Simulation summary

MACE-MPA-0 (machine-learned potential) run on orthorhombic InBAl₂Sb₂As₂ (Pmm2) finished: K_0 = 57 GPa
LAK run on tetragonal ordered Ba₀.₅Sr₀.₅ZrO₃ (P4/mmm) finished: calculated energy gap = 3.9 eV